A neutral W-on-Te antisite defect in ordered W$_{0.25}$Mo$_{0.75}$Se$_{1.5}$Te$_{0.5}$ [Imm2] (24-atom cell) was studied in HSE06 hybrid DFT, where its calculated gap between the highest occupied and lowest unoccupied levels equals 0.000 eV. Hf1 Pt1 Si1 [Pnma] was studied in r2SCAN+D3(BJ), where its calculated gap between the highest occupied and lowest unoccupied levels equals 0.000 eV. Within r2SCAN+rVV10, Fe substituting for Ir in Al3 Ir1 [P4$_2$/mnm] (1 in 8) is found to have a calculated gap between the highest occupied and lowest unoccupied levels of 0.000 eV. Within DFT-LDA, Ag substituting for Hg (site 3 of 3) in CdHg3ZnS5 [Cm] (1 in 9) is found to have a calculated gap between the highest occupied and lowest unoccupied levels of 0.000 eV. A neutral Na vacancy in post-perovskite NaZnF$_3$ [Cmcm] (30-atom cell) was studied in DD-RSH-CAM, where its calculated gap between the highest occupied and lowest unoccupied levels equals 0.000 eV and its maximum local spin moment equals 0.168 Bohr magnetons. Within DFT-LDA, a neutral Se vacancy (site 3 of 3) in ordered GaTe$_{0.5}$Se$_{0.5}$ [P3m1] (36-atom cell) is found to have a calculated gap between the highest occupied and lowest unoccupied levels of 0.141 eV. Within DD-r2SCANH, O substituting for F in F3 K1 Sn1 [R$\bar{3}$] (8.33% O) is found to have a calculated gap between the highest occupied and lowest unoccupied levels of 4.180 eV, a M$_{tot}$ per cell of 1 Bohr magnetons and a maximum local spin moment of 0.194 Bohr magnetons. A neutral Si vacancy (site 8 of 11) in ordered Ge$_{0.0625}$Si$_{0.9375}$ [Pmm2] (32-atom cell) was studied in r2SCAN-L, where its calculated gap between the highest occupied and lowest unoccupied levels equals 0.000 eV. Within DFT-LDA, a neutral H interstitial in Ge4Si3 [I-4m2] (28-atom cell) is found to have a calculated gap between the highest occupied and lowest unoccupied levels of 0.000 eV. Within r2SCAN+rVV10, Pb substituting for Ga (site 4 of 5) in ordered In$_{0.375}$Ga$_{0.625}$Se [P3m1] (1 in 15) is found to have a calculated gap between the highest occupied and lowest unoccupied levels of 0.000 eV. Within PBEsol+D3(BJ), Si substituting for As in β-As$_2$Te$_3$ [R$\bar{3}$m] (1 in 14) is found to have a calculated gap between the highest occupied and lowest unoccupied levels of 0.000 eV. Within r2SCAN meta-GGA, a neutral S-on-Br antisite defect in Br1 Na1 O2 S1 [P2$_1$/m] (30-atom cell) is found to have a calculated gap between the highest occupied and lowest unoccupied levels of 1.240 eV.